First-principles data

YLuO3 (space group R3c) by PBEsol → CBM effective mass 0.44 m₀
InAl<sub>2</sub>P<sub>2</sub>Sb (space group Imm2) by PBEsol+D3(BJ) → CBM effective mass 0.14 m₀